According to r2SCAN, a N-for-O substitution neighboring a Sr-for-La substitution (N_O–Sr_La) in hexagonal La₂O₃ (remark: the host may rearrange around N_O–Sr_La(+4); N_O–Sr_La(+4) may not be converged) has a transition level above valence band (+4/+3) of 0.72 eV.
At the r2SCAN with HSE06 band edges level, a Mg antisite on the Ga site (Mg_Ga) in MgGa₂SiN₄ (No. 121) (remark: further charges may be stable) shows a transition level above valence band (0/-1) of 0.78 eV and a transition level below conduction band (0/-1) of 3.42 eV.
According to r2SCAN+rVV10 with HSE06 band edges, a vacancy on the Mg sublattice (V_Mg) in Sr₂MgSb₂ (No. 36) has a transition level above valence band (+1/0) of 0.03 eV, a transition level below conduction band (+1/0) of 1.34 eV, a transition level above valence band (0/-1) of 0.07 eV, a transition level below conduction band (0/-1) of 1.30 eV, a transition level above valence band (-1/-2) of 0.30 eV and a transition level below conduction band (-1/-2) of 1.06 eV.
According to HSE06, a vacancy on the Sr sublattice (V_Sr) in Sr₂Hf₃O₈ (No. 12) has a transition level above valence band (-1/-2) of 1.25 eV and a transition level below conduction band (-1/-2) of 4.70 eV.
According to HSE06, interstitial H in chalcopyrite CuInSe2 (I-42d) has a transition level above valence band (+1/0) of 0.86 eV and a transition level below conduction band (+1/0) of 0.00 eV.
At the r2SCAN with HSE06 band edges level, H in an interstitial position (Hᵢ) in delta′-SrSiO₃ shows a transition level above valence band (+1/-1) of 4.35 eV and a transition level below conduction band (+1/-1) of 2.16 eV.
At the r2SCAN+rVV10 with HSE06 band edges level, a vacancy on the Hg sublattice (V_Hg) in HgZnSe₂ (No. 122) shows a transition level above valence band (+2/0) of 0.12 eV, a transition level below conduction band (+2/0) of 0.88 eV, a transition level above valence band (0/-1) of 0.28 eV, a transition level below conduction band (0/-1) of 0.73 eV, a transition level above valence band (-1/-2) of 0.33 eV and a transition level below conduction band (-1/-2) of 0.67 eV.
According to HSE06, interstitial S in NaErS2 (R-3m) (remark: 4f levels left out) has a transition level above valence band (+2/+1) of 0.39 eV, a transition level below conduction band (+2/+1) of 2.86 eV, a transition level above valence band (+1/0) of 0.45 eV, a transition level below conduction band (+1/0) of 2.80 eV, a transition level above valence band (0/-2) of 3.10 eV and a transition level below conduction band (0/-2) of 0.16 eV.
At the HSE06 level, Y on Ba's site in Ba2Sn (Pnma) (site 4c at 0.15 0.25 0.58) (remark: further charges may be stable) shows a transition level above valence band (+1/0) of 0.36 eV and a transition level below conduction band (+1/0) of 0.00 eV.
At the r2SCAN level, a S-for-O substitution neighboring N in an interstitial position (S_O–Nᵢ) in m-HfO₂ (remark: S_O–N_i(+5) can rearrange into a lower defect; S_O–N_i(+5) may not be converged; S_O–N_i(+3) can rearrange into a lower defect; S_O–N_i can rearrange into a lower defect; a level of S_O–N_i may be missing) shows a transition level above valence band (+5/+3) of 0.34 eV.
At the HSE06 level, a vacancy on the S sublattice (V_S) in Sc₂S₃ (No. 2) (site 2i at 0.35 0.22 0.38) (remark: further charges may be stable) shows a transition level above valence band (+2/+1) of 2.07 eV, a transition level below conduction band (+2/+1) of 0.16 eV, a transition level above valence band (+1/0) of 2.19 eV and a transition level below conduction band (+1/0) of 0.04 eV.
At the r2SCAN with HSE06 band edges level, a Ga antisite on the Mg site (Ga_Mg) in MgGa₂GeN₄ (No. 121) shows a transition level above valence band (+1/0) of 3.39 eV and a transition level below conduction band (+1/0) of 0.03 eV.
According to PBE0, a Si-for-Zr substitution neighboring a Si-for-Zr substitution (Si_Zr–Si_Zr) in monoclinic ZrO₂ has a transition level above valence band (+1/0) of 1.29 eV.
At the HSE06 level, Mo in an interstitial position (Moᵢ) in Pb₂ZrTiO₆ (No. 160) (remark: further charges may be stable) shows a transition level above valence band (+1/0) of 3.17 eV, a transition level below conduction band (+1/0) of 0.73 eV, a transition level above valence band (0/-1) of 3.27 eV and a transition level below conduction band (0/-1) of 0.64 eV.
At the r2SCAN with HSE06 band edges level, a vacancy on the Cu sublattice (V_Cu) in YCuSe₂ (No. 10) shows a transition level above valence band (0/-1) of 0.03 eV and a transition level below conduction band (0/-1) of 1.58 eV.
According to r2SCAN with HSE06 band edges, a F-for-Se substitution (F_Se) in chalcopyrite CuGaSe₂ has a transition level above valence band (+1/-1) of 1.06 eV and a transition level below conduction band (+1/-1) of 0.29 eV.